Simulation summary

Q: What does transition-state theory on r²SCAN+rVV10 give for the reaction RuO4 → RuO3* + O* at a full inhibitor layer of trichloro(propyl)silane (bound by Si(nPr)Cl3 → SiC3H7Cl2* + Cl*; 2.0 per nm²), less one molecule per cell, on bare (111) face of copper (1.48 nm² slab cell, gas phase at 10 Pa) (remark: not checked against measurements; the inhibitors move aside, over an unknown barrier; the product can fall back, so it assumes a further step that takes 1 s; with estimated vibrations)?
A: The base-10 logarithm of the per-site net rate in s⁻¹ at 150 °C, assuming no competing reactions is -6.2, the base-10 logarithm of the per-site net rate in s⁻¹ at 250 °C, assuming no competing reactions is -4.9 and the base-10 logarithm of the per-site net rate in s⁻¹ at 350 °C, assuming no competing reactions is -4.0.

Task: estimate the transition-state theory on HSE06-D3(BJ)//r²SCAN+rVV10 result for the reaction O-H* + WF6 → O-WF5* + HF at a full inhibitor layer of (dimethylamino)trimethylsilane (bound by SiMe3(NMe2) + H* → SiC3H9* + C2H7N; 2.8 per nm²), less one molecule per cell, on OH-terminated amorphous SiO2 (4.1 OH nm⁻²) (1.45 nm² slab cell, gas phase at 10 Pa) (remark: not checked against measurements; one patch of a glass that a learned potential made; the slab has a lower form; with estimated vibrations).
Answer: base-10 logarithm of the per-site net rate in s⁻¹ at 250 °C, assuming no competing reactions -7.0, base-10 logarithm of the per-site net rate in s⁻¹ at 400 °C, assuming no competing reactions -5.5 and base-10 logarithm of the per-site net rate in s⁻¹ at 550 °C, assuming no competing reactions -4.5

Q: What does transition-state theory on rev-vdW-DF2//r²SCAN+rVV10 give for the reaction Ru(EtCp)(NC4H4) → C11H12NRu* + H* (by C-H scission; Ru(EtCp)(NC4H4) = (ethylcyclopentadienyl)(pyrrolyl)ruthenium) at a full inhibitor layer of (dimethylamino)trimethylsilane (bound by SiMe3(NMe2) → SiC5H14N* + ½ H2; 1.9 per nm²) on bare (0001) face of ruthenium (1.57 nm² slab cell, gas phase at 10 Pa) (remark: not checked against measurements; assumes that the H is carried off; from a constrained structure, not a true saddle; the inhibitors move aside, over an unknown barrier; the top may be a constrained point on the way into the layer; with estimated vibrations)?
A: The base-10 logarithm of the per-site net rate in s⁻¹ at 150 °C, assuming no competing reactions is -4.4, the base-10 logarithm of the per-site net rate in s⁻¹ at 250 °C, assuming no competing reactions is -3.9 and the base-10 logarithm of the per-site net rate in s⁻¹ at 350 °C, assuming no competing reactions is -3.6.

Task: estimate the transition-state theory on rev-vdW-DF2//r²SCAN+rVV10 result for the reaction MeSO3H → CH3SO3* + H* (MeSO3H = methanesulfonic acid) on amorphous Si3N4, surface groups: 4.3 NH2/nm² + 4.3 NH/nm² (1.16 nm² slab cell, gas phase at 10 Pa) (remark: this method missed its lab check on sticking probabilities; its edge-sharing tetrahedra may be unusually reactive; no saddle was found; one patch of a glass that a learned potential made; the product can fall back, so it assumes a further step that takes 1 s; the slab has a lower form).
Answer: base-10 logarithm of the per-site net rate in s⁻¹ at 150 °C, assuming no competing reactions 4.4, base-10 logarithm of the per-site net rate in s⁻¹ at 250 °C, assuming no competing reactions 2.5, base-10 logarithm of the per-site net rate in s⁻¹ at 350 °C, assuming no competing reactions -0.1 and base-10 logarithm of the per-site net rate in s⁻¹ at 450 °C, assuming no competing reactions -2.0

Task: estimate the transition-state theory on optB88-vdW//r²SCAN+rVV10 result for the reaction SiH2I2 → SiH2I* + I* at a full inhibitor layer of aniline (bound by aniline → C6H6N* + ½ H2; 2.0 per nm²) on bare (110) face of tungsten (1.48 nm² slab cell, gas phase at 10 Pa) (remark: not checked against measurements; an upper limit; with estimated vibrations).
Answer: base-10 logarithm of the per-site net rate in s⁻¹ at 250 °C, assuming no competing reactions 4.1, base-10 logarithm of the per-site net rate in s⁻¹ at 400 °C, assuming no competing reactions 4.1 and base-10 logarithm of the per-site net rate in s⁻¹ at 550 °C, assuming no competing reactions 3.9

Q: What does transition-state theory on optB88-vdW//r²SCAN+rVV10 give for the reaction O-H* + Ru(tmm)(CO)3 → O-Ru(CO)3(tmm·H)* (Ru(tmm)(CO)3 = tricarbonyl(trimethylenemethane)ruthenium) at a full inhibitor layer of acetylacetone (enol) (bound by Hacac + OH* → C5H7O2* + H2O; 2.0 per nm²), less one molecule per cell, on OH-terminated amorphous TiO2 (4.1 OH nm⁻²) (1.46 nm² slab cell, gas phase at 10 Pa) (remark: not checked against measurements; one patch of a glass that a learned potential made; the product can fall back, so it assumes a further step that takes 1 s; with estimated vibrations)?
A: The base-10 logarithm of the per-site net rate in s⁻¹ at 150 °C, assuming no competing reactions is -6.4, the base-10 logarithm of the per-site net rate in s⁻¹ at 250 °C, assuming no competing reactions is -7.8 and the base-10 logarithm of the per-site net rate in s⁻¹ at 350 °C, assuming no competing reactions is -8.8.

Task: estimate the transition-state theory on optB88-vdW//r²SCAN+rVV10 result for the reaction F* + SiMe3(NMe2) → NMe2* + SiMe3F (SiMe3(NMe2) = (dimethylamino)trimethylsilane) on fluorine-functionalized amorphous Al2O3 at a coverage of 7.2 F/nm² (1.11 nm² slab cell, gas phase at 10 Pa) (remark: r2SCAN+rVV10 missed its lab check on sticking probabilities; one patch of a glass that a learned potential made; other bonds change too; the slab has a lower form).
Answer: base-10 logarithm of the per-site net rate in s⁻¹ at 150 °C, assuming no competing reactions -9.6, base-10 logarithm of the per-site net rate in s⁻¹ at 250 °C, assuming no competing reactions -4.3, base-10 logarithm of the per-site net rate in s⁻¹ at 350 °C, assuming no competing reactions -1.7 and base-10 logarithm of the per-site net rate in s⁻¹ at 450 °C, assuming no competing reactions -1.6

Task: estimate the transition-state theory on ωB97M-V//r²SCAN+rVV10 result for the reaction O-H* + HfCp2Cl2 → O-Hf(C5H5)Cl2* + CpH (HfCp2Cl2 = dichlorobis(cyclopentadienyl)hafnium) at a full inhibitor layer of butanethiol (bound by BuSH + OH* → C4H9S* + H2O; 3.3 per nm²) on OH-terminated amorphous HfO2 (6.7 OH nm⁻²) (1.19 nm² slab cell, gas phase at 10 Pa) (remark: not checked against measurements; a surface atom is drawn up, over an unknown barrier; from a constrained structure, not a true saddle; one patch of a glass that a learned potential made; with estimated vibrations).
Answer: base-10 logarithm of the per-site net rate in s⁻¹ at 150 °C, assuming no competing reactions -21.3, base-10 logarithm of the per-site net rate in s⁻¹ at 250 °C, assuming no competing reactions -17.6 and base-10 logarithm of the per-site net rate in s⁻¹ at 350 °C, assuming no competing reactions -15.2

Task: estimate the transition-state theory on r²SCAN+rVV10 result for the reaction MoCp2H2 → MoH(C5H5)2* + H* (MoCp2H2 = bis(cyclopentadienyl)dihydridomolybdenum) at a full inhibitor layer of acetic acid (bound by AcOH → C2H3O* + O* + ½ H2; 3.9 per nm²) on bare Mo(110) (1.54 nm² cell, gas at 10 Pa) (remark: not checked against measurements; a higher saddle may lie on the way; a spectator ligand has slipped on or left its metal; assumes that the H is carried off; with estimated vibrations).
Answer: base-10 logarithm of the per-site net rate in s⁻¹ at 150 °C, assuming no competing reactions 1.2, base-10 logarithm of the per-site net rate in s⁻¹ at 250 °C, assuming no competing reactions 0.7 and base-10 logarithm of the per-site net rate in s⁻¹ at 350 °C, assuming no competing reactions 0.4